an unsupported (100) thin film of I41/amd anatase TiO<sub>2</sub> with a thickness of 8 metal-atom layers (2×1 slab model with a 72 Å² cross section, 4 NH<sub>3</sub> added to each of its two faces) was studied in r²SCAN+rVV10 (remark: not checked against measurements), where its interlayer spacing between cation layers 1 and 2 (numbered from the surface, averaged over both faces) equals 1.766 angstrom, its interlayer spacing between cation layers 2 and 3 (numbered from the surface, averaged over both faces) equals 1.991 angstrom, its interlayer spacing between cation layers 3 and 4 (numbered from the surface, averaged over both faces) equals 1.817 angstrom and its interlayer spacing between cation layers 4 and 5 (numbered from the surface, averaged over both faces) equals 1.953 angstrom. a freestanding HfO<sub>2</sub> membrane with (111) faces and 3 cation layers, derived from the polar oIII polymorph (Pca2_1) (polarization along c, fluorine substituted for oxygen 2:1 on both surfaces, 4 O replaced per surface per 45 Å² cell) was studied in r²SCAN+rVV10 (remark: not checked against measurements; it may have no barrier to the lower form; only metastable), where its out-of-plane distance between metal-ion layers 1 and 2, numbered from the positively poled face equals 3.181 angstrom and its out-of-plane distance between metal-ion layers 2 and 3, numbered from the positively poled face equals 3.089 angstrom. an isolated slab with 8 metal-atom layers built from bulk P42/nmc Hf<sub>0.5</sub>Zr<sub>0.5</sub>O<sub>2</sub> in the (100) orientation (hkl relative to a 3.6 Å × 3.6 Å × 5.2 Å cell, alternating Hf and Zr cation planes, each surface covered with 3 NH<sub>3</sub> per 37 Å² cell) was studied in r²SCAN+rVV10 (remark: not checked against measurements), where its interlayer spacing between cation layers 1 and 2 (numbered from the surface, averaged over both faces) equals 1.528 angstrom, its interlayer spacing between cation layers 2 and 3 (numbered from the surface, averaged over both faces) equals 1.976 angstrom, its interlayer spacing between cation layers 3 and 4 (numbered from the surface, averaged over both faces) equals 1.698 angstrom and its interlayer spacing between cation layers 4 and 5 (numbered from the surface, averaged over both faces) equals 1.874 angstrom. an unsupported (100) slab of rutile SnO<sub>2</sub> (space group P42/mnm) containing 6 cation layers (2×1 lateral cell, per face 1 × 3 O taken out and 1 × 2 N put in their place, per 30 Å² cell) was studied in r²SCAN+rVV10 (remark: not checked against measurements), where its interlayer spacing between cation layers 1 and 2 (numbered from the surface, averaged over both faces) equals 2.270 angstrom, its interlayer spacing between cation layers 2 and 3 (numbered from the surface, averaged over both faces) equals 2.396 angstrom and its interlayer spacing between cation layers 3 and 4 (numbered from the surface, averaged over both faces) equals 2.377 angstrom.